bare TiN(100), MoCl5 adsorbed on a full inhibitor layer of diethyl disulfide (bound by Et2S2 → 2 C2H5S*; 2.8 per nm²), less one molecule per cell,, 1.78 nm² cell by transition-state theory on rev-vdW-DF2//r²SCAN+rVV10 (remark: not checked against measurements; the adsorbed precursor is ionized, so this holds only at about one per cell; with estimated vibrations) => Arrhenius activation energy of molecular desorption (400 °C) 1.31 eV, log10 of the rate constant of molecular desorption in s⁻¹ (250 °C) 4.2, log10 of the rate constant of molecular desorption in s⁻¹ (400 °C) 7.0, log10 of the rate constant of molecular desorption in s⁻¹ (550 °C) 8.8
clean (0001) surface of ruthenium, tricarbonyl(trimethylenemethane)ruthenium adsorbed on a full inhibitor layer of butyl(dimethylamino)dimethylsilane (bound by SiMe2(nBu)(NMe2) → SiC8H20N* + ½ H2; 1.9 per nm²), less one molecule per cell,, simulation cell cross-section 1.57 nm² by transition-state theory on rev-vdW-DF2//r²SCAN+rVV10 (remark: not checked against measurements; with estimated vibrations) => Arrhenius activation energy of molecular desorption (250 °C) 3.34 eV, log10 of the rate constant of molecular desorption in s⁻¹ (150 °C) -21.6, log10 of the rate constant of molecular desorption in s⁻¹ (250 °C) -14.0, log10 of the rate constant of molecular desorption in s⁻¹ (350 °C) -8.8
NH2/H-terminated Si(100)-(2×1) (one of each per dimer, all NH2 on the same side of the dimer row), HfCl4 adsorbed on a full inhibitor layer of butanethiol (bound by BuSH + NH2* → C4H9S* + NH3; 3.4 per nm²), simulation cell cross-section 1.18 nm² by transition-state theory on ωB97M-V//r²SCAN+rVV10 (remark: not checked against measurements; with estimated vibrations) => Arrhenius activation energy of molecular desorption (250 °C) 0.94 eV, log10 of the rate constant of molecular desorption in s⁻¹ (150 °C) 5.8, log10 of the rate constant of molecular desorption in s⁻¹ (250 °C) 8.0, log10 of the rate constant of molecular desorption in s⁻¹ (350 °C) 9.4
a-TiO2 with a surface OH coverage of 4.1 per nm², TiCl4 adsorbed on a full inhibitor layer of (dimethylamino)trimethylsilane (bound by SiMe3(NMe2) + H* → SiC3H9* + C2H7N; 3.4 per nm²), simulation cell cross-section 1.46 nm² by transition-state theory on HSE06-D3(BJ)//r²SCAN+rVV10 (remark: not checked against measurements; one patch of a glass that a learned potential made; with estimated vibrations) => Arrhenius activation energy of molecular desorption (250 °C) 1.25 eV, log10 of the rate constant of molecular desorption in s⁻¹ (150 °C) 3.4, log10 of the rate constant of molecular desorption in s⁻¹ (250 °C) 6.2, log10 of the rate constant of molecular desorption in s⁻¹ (350 °C) 8.2
a-HfO2 with a surface OH coverage of 6.7 per nm², Hf(NO3)4 adsorbed on a full inhibitor layer of acetic acid (bound by AcOH + OH* → C2H3O2* + H2O; 6.7 per nm²), less one molecule per cell,, simulation cell cross-section 1.19 nm² by transition-state theory on rev-vdW-DF2//r²SCAN+rVV10 (remark: not checked against measurements; one patch of a glass that a learned potential made; with estimated vibrations) => Arrhenius activation energy of molecular desorption (250 °C) 1.28 eV, log10 of the rate constant of molecular desorption in s⁻¹ (150 °C) 5.5, log10 of the rate constant of molecular desorption in s⁻¹ (250 °C) 8.4, log10 of the rate constant of molecular desorption in s⁻¹ (350 °C) 10.3
amorphous MoO3 with 4.1 OH per nm² (a model of molybdenum's native oxide), carrying the product of O-H* + Ru(EtCp)(NC4H4) → O-Ru(EtCp)* + pyrrole, H2 adsorbed, simulation cell cross-section 1.46 nm² by transition-state theory on optB88-vdW//r²SCAN+rVV10 (remark: not checked against measurements; one patch of a glass that a learned potential made; the precursor's own reaction is doubtful) => Arrhenius activation energy of molecular desorption (250 °C) 0.04 eV, log10 of the rate constant of molecular desorption in s⁻¹ (150 °C) 12.1, log10 of the rate constant of molecular desorption in s⁻¹ (250 °C) 12.2, log10 of the rate constant of molecular desorption in s⁻¹ (350 °C) 12.2, log10 of the rate constant of molecular desorption in s⁻¹ (450 °C) 12.3
(2×1)-O/Mo(110) with 1/2 ML of O at 3-fold sites, MoO2Cl2 adsorbed on a full inhibitor layer of (dimethylamino)trimethylsilane (bound by SiMe3(NMe2) → SiC3H9* + C2H6N*; 1.1 per nm²), less one molecule per cell,, simulation cell cross-section 1.82 nm² by transition-state theory on optB88-vdW//r²SCAN+rVV10 (remark: not checked against measurements; with estimated vibrations) => Arrhenius activation energy of molecular desorption (400 °C) 2.28 eV, log10 of the rate constant of molecular desorption in s⁻¹ (250 °C) -4.1, log10 of the rate constant of molecular desorption in s⁻¹ (400 °C) 0.8, log10 of the rate constant of molecular desorption in s⁻¹ (550 °C) 3.9
clean (110) surface of tungsten, H2O adsorbed on a full inhibitor layer of N,N-dimethylaniline (bound by PhNMe2 → C8H10N* + ½ H2; 2.0 per nm²), simulation cell cross-section 1.48 nm² by transition-state theory on r²SCAN+rVV10 (remark: this method missed its lab check on layers' densities and losses) => Arrhenius activation energy of molecular desorption (250 °C) 0.15 eV, log10 of the prefactor of molecular desorption in s⁻¹ (250 °C) 13.8, log10 of the rate constant of molecular desorption in s⁻¹ (150 °C) 11.9, log10 of the rate constant of molecular desorption in s⁻¹ (250 °C) 12.3, log10 of the rate constant of molecular desorption in s⁻¹ (350 °C) 12.5, log10 of the rate constant of molecular desorption in s⁻¹ (450 °C) 12.6
amorphous WO3 slab with a surface OH density of 4.1 per nm², modeling the native oxide on tungsten, MoCl5 adsorbed on a full inhibitor layer of ethanol (bound by EtOH + OH* → C2H5O* + H2O; 3.4 per nm²), less one molecule per cell,, simulation cell cross-section 1.46 nm² by transition-state theory on optB88-vdW//r²SCAN+rVV10 (remark: not checked against measurements; one patch of a glass that a learned potential made; with estimated vibrations) => Arrhenius activation energy of molecular desorption (400 °C) 1.05 eV, log10 of the rate constant of molecular desorption in s⁻¹ (250 °C) 7.6, log10 of the rate constant of molecular desorption in s⁻¹ (400 °C) 9.9, log10 of the rate constant of molecular desorption in s⁻¹ (550 °C) 11.3
amorphous Al2O3 with no terminating surface groups, HfCl4 adsorbed on a full inhibitor layer of aniline (bound by aniline → C6H6N* + H*; 2.7 per nm²), less one molecule per cell,, simulation cell cross-section 1.11 nm² by transition-state theory on rev-vdW-DF2//r²SCAN+rVV10 (remark: not checked against measurements; one patch of a glass that a learned potential made; with estimated vibrations) => Arrhenius activation energy of molecular desorption (250 °C) 1.48 eV, log10 of the rate constant of molecular desorption in s⁻¹ (150 °C) 0.3, log10 of the rate constant of molecular desorption in s⁻¹ (250 °C) 3.7, log10 of the rate constant of molecular desorption in s⁻¹ (350 °C) 6.0
bare Rh(111), tetrakis(dimethylamido)hafnium adsorbed on a full inhibitor layer of (dimethylamino)trimethylsilane (bound by SiMe3(NMe2) → SiC5H14N* + ½ H2; 2.0 per nm²), less one molecule per cell,, 0.99 nm² cell by transition-state theory on rev-vdW-DF2//r²SCAN+rVV10 (remark: not checked against measurements; its electronic state is in doubt; r2SCAN+rVV10's magnetism here may be an artefact; with estimated vibrations) => Arrhenius activation energy of molecular desorption (250 °C) 0.90 eV, log10 of the rate constant of molecular desorption in s⁻¹ (150 °C) 8.4, log10 of the rate constant of molecular desorption in s⁻¹ (250 °C) 10.5, log10 of the rate constant of molecular desorption in s⁻¹ (350 °C) 11.8
clean (110) surface of copper, HfCl4 adsorbed on a full inhibitor layer of (dimethylamino)trimethylsilane (bound by SiMe3(NMe2) → SiC5H14N* + ½ H2; 1.9 per nm²), less one molecule per cell,, simulation cell cross-section 1.08 nm² by transition-state theory on optB88-vdW//r²SCAN+rVV10 (remark: not checked against measurements; the inhibitors move aside, over an unknown barrier; with estimated vibrations) => Arrhenius activation energy of molecular desorption (250 °C) 1.79 eV, log10 of the rate constant of molecular desorption in s⁻¹ (150 °C) -4.0, log10 of the rate constant of molecular desorption in s⁻¹ (250 °C) 0.1, log10 of the rate constant of molecular desorption in s⁻¹ (350 °C) 2.9
α-cristobalite SiO2(101) with 4.9 OCH3 per nm², HfCl4 adsorbed, 1.63 nm² cell by transition-state theory on HSE06-D3(BJ)//r²SCAN+rVV10 (remark: not checked against measurements) => Arrhenius activation energy of molecular desorption (250 °C) 0.95 eV, log10 of the rate constant of molecular desorption in s⁻¹ (150 °C) 5.8, log10 of the rate constant of molecular desorption in s⁻¹ (250 °C) 8.0, log10 of the rate constant of molecular desorption in s⁻¹ (350 °C) 9.4, log10 of the rate constant of molecular desorption in s⁻¹ (450 °C) 10.4
clean (100) surface of TiC, tetrakis(ethylmethylamido)hafnium adsorbed, simulation cell cross-section 1.21 nm² by transition-state theory on optB88-vdW//r²SCAN+rVV10 (remark: not checked against measurements; crowded by its periodic images) => Arrhenius activation energy of molecular desorption (250 °C) 2.27 eV, log10 of the rate constant of molecular desorption in s⁻¹ (150 °C) -2.5, log10 of the rate constant of molecular desorption in s⁻¹ (250 °C) 2.7, log10 of the rate constant of molecular desorption in s⁻¹ (350 °C) 6.2, log10 of the rate constant of molecular desorption in s⁻¹ (450 °C) 8.7
hydroxylated monoclinic ZrO2(-111), with 4.5 bridging OH per nm², carrying the product of O-H* + Ru(dmpd)2 → O-Ru(dmpd)* + Hdmpd, H2 adsorbed, simulation cell cross-section 1.33 nm² by transition-state theory on HSE06-D3(BJ)//r²SCAN+rVV10 (remark: not checked against measurements; includes a rearrangement of the surface; the precursor's own reaction is doubtful) => Arrhenius activation energy of molecular desorption (250 °C) 0.42 eV, log10 of the rate constant of molecular desorption in s⁻¹ (150 °C) 10.8, log10 of the rate constant of molecular desorption in s⁻¹ (250 °C) 11.7, log10 of the rate constant of molecular desorption in s⁻¹ (350 °C) 12.4, log10 of the rate constant of molecular desorption in s⁻¹ (450 °C) 12.8
bare Co(0001), MoCl5 adsorbed on a full inhibitor layer of butanethiol (bound by BuSH → C4H9S* + ½ H2; 6.1 per nm²), 1.47 nm² cell by transition-state theory on rev-vdW-DF2//r²SCAN+rVV10 (remark: not checked against measurements; the adsorbed precursor is ionized, so this holds only at about one per cell; with estimated vibrations) => Arrhenius activation energy of molecular desorption (400 °C) 0.87 eV, log10 of the rate constant of molecular desorption in s⁻¹ (250 °C) 8.5, log10 of the rate constant of molecular desorption in s⁻¹ (400 °C) 10.4, log10 of the rate constant of molecular desorption in s⁻¹ (550 °C) 11.5
clean (111) surface of platinum, H2O adsorbed on a full inhibitor layer of acetylacetone (enol) (bound by Hacac → C5H7O2* + ½ H2; 2.4 per nm²), simulation cell cross-section 1.67 nm² by transition-state theory on r²SCAN+rVV10 (remark: this method missed its lab check on layers' densities and losses) => Arrhenius activation energy of molecular desorption (250 °C) 0.36 eV, log10 of the prefactor of molecular desorption in s⁻¹ (250 °C) 15.4, log10 of the rate constant of molecular desorption in s⁻¹ (150 °C) 11.2, log10 of the rate constant of molecular desorption in s⁻¹ (250 °C) 12.0, log10 of the rate constant of molecular desorption in s⁻¹ (350 °C) 12.5, log10 of the rate constant of molecular desorption in s⁻¹ (450 °C) 12.9
wurtzite-structure (B4) CoO(0001) with 5.7 bridging OH per nm², standing in for the native oxide of cobalt, bis(ethylcyclopentadienyl)ruthenium adsorbed on a full inhibitor layer of 3-hexyne (bound by hexyne + H* → C6H11*; 2.8 per nm²), simulation cell cross-section 1.40 nm² by transition-state theory on optB88-vdW//r²SCAN+rVV10 (remark: not checked against measurements; this method nearly closes the oxide's gap; with estimated vibrations) => Arrhenius activation energy of molecular desorption (250 °C) 0.75 eV, log10 of the rate constant of molecular desorption in s⁻¹ (150 °C) 9.3, log10 of the rate constant of molecular desorption in s⁻¹ (250 °C) 11.0, log10 of the rate constant of molecular desorption in s⁻¹ (350 °C) 12.2
bare tetragonal W2N(001), β-Mo2N-type, bis(ethylcyclopentadienyl)ruthenium adsorbed on a full inhibitor layer of (dimethylamino)trimethylsilane (bound by SiMe3(NMe2) → SiC5H14N* + ½ H2; 2.0 per nm²), less one molecule per cell,, simulation cell cross-section 1.46 nm² by transition-state theory on r²SCAN+rVV10 (remark: not checked against measurements; its electronic state is in doubt; the slab has a lower form; with estimated vibrations) => Arrhenius activation energy of molecular desorption (250 °C) 1.36 eV, log10 of the prefactor of molecular desorption in s⁻¹ (250 °C) 19.6, log10 of the rate constant of molecular desorption in s⁻¹ (150 °C) 3.3, log10 of the rate constant of molecular desorption in s⁻¹ (250 °C) 6.5, log10 of the rate constant of molecular desorption in s⁻¹ (350 °C) 8.6
bare NiAl(110), bis(ethylcyclopentadienyl)ruthenium adsorbed on a full inhibitor layer of aniline (bound by aniline → C6H6N* + ½ H2; 4.3 per nm²), 0.92 nm² cell by transition-state theory on rev-vdW-DF2//r²SCAN+rVV10 (remark: not checked against measurements; with estimated vibrations) => Arrhenius activation energy of molecular desorption (250 °C) 0.58 eV, log10 of the rate constant of molecular desorption in s⁻¹ (150 °C) 11.3, log10 of the rate constant of molecular desorption in s⁻¹ (250 °C) 12.7
a-Si3N4 surface bearing 4.3 NH2 groups and 4.3 NH groups per nm², HfCl4 adsorbed on a full inhibitor layer of pinacolborane (bound by HBpin + H* → BC6H12O2* + H2; 1.7 per nm²), simulation cell cross-section 1.16 nm² by transition-state theory on HSE06-D3(BJ)//r²SCAN+rVV10 (remark: not checked against measurements; one patch of a glass that a learned potential made; the slab has a lower form; with estimated vibrations) => Arrhenius activation energy of molecular desorption (250 °C) 1.90 eV, log10 of the rate constant of molecular desorption in s⁻¹ (150 °C) -4.3, log10 of the rate constant of molecular desorption in s⁻¹ (250 °C) 0.1, log10 of the rate constant of molecular desorption in s⁻¹ (350 °C) 3.0
clean (111) surface of iridium, tricarbonyl(trimethylenemethane)ruthenium adsorbed on a full inhibitor layer of aniline (bound by aniline → aniline*; 1.3 per nm²), simulation cell cross-section 1.59 nm² by transition-state theory on optB88-vdW//r²SCAN+rVV10 (remark: not checked against measurements; with estimated vibrations) => Arrhenius activation energy of molecular desorption (250 °C) 0.82 eV, log10 of the rate constant of molecular desorption in s⁻¹ (150 °C) 9.1, log10 of the rate constant of molecular desorption in s⁻¹ (250 °C) 11.0, log10 of the rate constant of molecular desorption in s⁻¹ (350 °C) 12.2
bare RuO2(110), HfCl4 adsorbed, 1.18 nm² cell by transition-state theory on r²SCAN+rVV10 (remark: r2SCAN+rVV10's magnetism here may be an artefact) => Arrhenius activation energy of molecular desorption (250 °C) 3.19 eV, log10 of the prefactor of molecular desorption in s⁻¹ (250 °C) 17.8, log10 of the rate constant of molecular desorption in s⁻¹ (150 °C) -20.2, log10 of the rate constant of molecular desorption in s⁻¹ (250 °C) -12.9, log10 of the rate constant of molecular desorption in s⁻¹ (350 °C) -8.0, log10 of the rate constant of molecular desorption in s⁻¹ (450 °C) -4.5
pristine C54-TiSi2(001), tetrakis(dimethylamido)hafnium adsorbed on a full inhibitor layer of acetic acid (bound by AcOH → C2H3O2* + H*; 3.2 per nm²), less one molecule per cell,, simulation cell cross-section 1.57 nm² by transition-state theory on optB88-vdW//r²SCAN+rVV10 (remark: not checked against measurements; the slab has a lower form; with estimated vibrations) => Arrhenius activation energy of molecular desorption (250 °C) 2.21 eV, log10 of the rate constant of molecular desorption in s⁻¹ (150 °C) -2.2, log10 of the rate constant of molecular desorption in s⁻¹ (250 °C) 2.8, log10 of the rate constant of molecular desorption in s⁻¹ (350 °C) 6.3